Computed values

According to PET-OMat-S (machine-learned potential), Cr2N4VW [P3m1, trigonal] (remark: without LO-TO splitting) has a highest phonon wavenumber at q = 0 (without LO–TO splitting) of 729 cm^-1.